Calculated properties

According to MN15-L, ZrMoN2 (Pmmn) (lattice fixed to that of ZrTiN2) has a density of states within about 0.2 eV of the Fermi level of 0.557 states/eV per atom.

At the r²SCAN level, PdSe2F (C222_1) (+1% uniaxial strain parallel to [100]) shows a volume of 19 Å³ per atom.

At the SCAN level, TaRuAs (F-43m) ((111)-plane biaxial strain: +3%, cell clamped out of plane) shows an energy relative to the unstrained cell of 44.91 meV/atom and a mean in-plane stress, positive in tension of 13.06 GPa.

At the PET-OMAD-S (machine-learned potential) level, K4ZnSb2 (R-3m) shows a volume of 41 Å³ per atom.

At the HSE level, Hf3TiBi2P2 (P3m1) shows a volume of 20 Å³ per atom.

According to vdW-DF3-opt1, CoRh3Si8 (P422) has a density of states within about 0.4 eV of the Fermi level of 0.326 states/eV per atom and an energy of mixing from CoSi2 and RhSi2 in the I4/mcm structure of 16.71 meV/atom.

At the PET-OMAD-S (machine-learned potential) level, GaB2N2P (I-4m2) shows an elastic constant C44 of 171.3 GPa, a Poisson's ratio (Hill average) of 0.224, a Vickers hardness (empirical estimate) of 20.67 GPa, a longitudinal speed of sound in a polycrystal of 9.398 km/s, a transverse speed of sound in a polycrystal of 5.605 km/s and an elastic Debye temperature of 870.7 K.

According to r²SCAN, Cd5SSe3Te (I4mm) has a density of states within about 0.2 eV of the Fermi level of 0.086 states/eV per atom.